PBEsol with ACBN0's U's predicts that double perovskite Ba2CaMoO6 has a calculated band gap by ACBN0 of 2.91 eV.